DFT results

* Be₂MgSe₃ [Cmc2₁]: DFT-r2SCAN E_f -1.08 eV/atom
* Sc₅SiTe₅ [C2/m], (101) slab: r2SCAN+rVV10 work function 4.06 eV
* AgSnTb [P6₃mc]: Meep, on r2SCAN photomask dense-line image contrast 93.3 %, mask-induced best-focus difference between two pitches 12.9 nm
* AlMoSi [P3₂12]: DFT-r2SCAN electrical resistivity at 300 K 47.0 μΩ-cm
* AgKTe₃Zr [Cmcm]: DFT-r2SCAN bulk elastic modulus 27 GPa
* C₂Nb₄Si [Cmcm]: DFT-r2SCAN volume 13.6 Å³ per atom
* Ba₃NiO₄ [R3c]: DFT-r2SCAN calculated density 6.01 g/cm^3, formation energy ΔEcp relative to the most competing phases 36 meV per atom, crystal binding energy relative to isolated atoms 5.12 eV/atom
* BaNb₈O₁₄ [Pbam]: perturbation theory (r2SCAN) high-frequency dielectric constant ε∞ used in the AMSET calculation 10.9
* SrPd [Cmcm]: r2SCAN with the coupling to phonons Sommerfeld coefficient γ (r2SCAN, SOC-corrected where applicable) 1.36 mJ/(mol K²)
* N₂NbO₂Ta [P2₁]: DFT-r2SCAN bulk elastic modulus 276 GPa
* sarcopside-type Ni₃O₈P₂ [P2₁/c]: r2SCAN+U r2SCAN+U BTE phonon MFP at 50% thermal conductivity accumulation at 300 K 49.0 nm, four-phonon contribution to the total scattering rate of heat-carrying phonons at 300 K (BTE, r2SCAN+U) 3.9 %
* B₂DyRu [Pnma]: anisotropic Eliashberg theory in r2SCAN r2SCAN superconducting critical temperature from the anisotropic Eliashberg equations 21.7 K
* InLa₄Sb₂ [I4̄2d]: r2SCAN+rVV10 redness minus yellowness (a* − b*) -5.9
* Tb(SH)S [P21/m]: r2SCAN+rVV10 volume 19.0 Å³ per atom
* Sr3Ga2O6 [Cmce]: r2SCAN, of the electrons alone, at long wavelengths birefringence δ 0.044, optical refractive index 1.842
* PdRuSr₄ [C2/c]: DFT-r2SCAN (remark: the magnetic order is undecided) maximum on-site magnetic moment 0.59 μ_B, magnetic polarization J 0.04 T, magnitude of the spin polarisation of the Fermi-level density of states 11 %, energy of the lowest non-ferromagnetic order relative to the ferromagnetic state 3 meV per magnetic atom
* ordered InAs₀.₈₇₅P₀.₁₂₅ [F4̄3m]: r2SCAN+rVV10 lattice contribution to the thermal conductivity along a at 300 K (Boltzmann transport, r2SCAN functional) 26.64 W/mK, BTE-calculated b-direction phonon thermal conductivity κph at 300 K in r2SCAN 26.64 W/mK, c-axis lattice thermal conductivity at 300 K from the Boltzmann transport equation with r2SCAN 26.64 W/mK, phonon mean free path at 50% cumulative lattice thermal conductivity at 300 K (BTE, r2SCAN) 578.1 nm, lattice contribution to the thermal conductivity at 300 K (directional average, single isotope per element, r2SCAN + BTE) 26.75 W/mK, 4-phonon to total scattering rate ratio for heat-carrying modes (phonon BTE, r2SCAN, 300 K) 26.0 %
* tetragonal MgO₆Sr₂W, temperature: 300: DFT-HSE06 κL along the highest-κL direction (BTE, HSE06, 300 K) 2.52 W/mK, mean lattice contribution to the thermal conductivity at 300 K with all elements monoisotopic (Boltzmann equation, HSE06) 2.26 W/mK, four-phonon scattering rate normalized to the total rate for heat-carrying phonons at 300 K (BTE at the HSE06 level) 21.7 %, MFP below which phonons contribute 50% of κ_lat at 300 K (HSE06, BTE) 1.7 nm, κL along a at 300 K (HSE06, BTE) 2.09 W/mK, lattice thermal conductivity along the b axis at 300 K from the Boltzmann transport equation with HSE06 2.09 W/mK
* Ga₂O₄Sr [Pnma], (110) slab: DFT-r2SCAN surface energy γ 1.10 J/m²
* BeTe₄Zn₃ [P4̄3m]: r2SCAN+rVV10, harmonic square root of the one-axis MSD of tellurium atoms at 298 K from vdW-corrected r²SCAN 0.0986 angstrom
* GdNpTe₄ [P4mm]: DFT-HSE06 calculated Eg 0.00 eV
* Cs₂O₃Pb [Cmcm], (110) slab: DFT-r2SCAN surface energy γ 0.29 J/m²
* Ba₂Sb₂Sr [P2₁/c], (001) slab: r2SCAN+rVV10 (remark: perhaps lowered by a distortion) surface energy γ 0.52 J/m²
* chalcopyrite As₂MgSn [I4̄2d]: DFT-r2SCAN Debye sound velocity 2.64 km/s, longitudinal sound velocity along the fastest direction 4.74 km/s, min. single-crystal sound speed (all directions) 1.87 km/s, acoustic impedance Z (polycrystal) 19.5 MRayl, amorphous limit of the lattice thermal conductivity at 300 K from the Cahill model 0.53 W/mK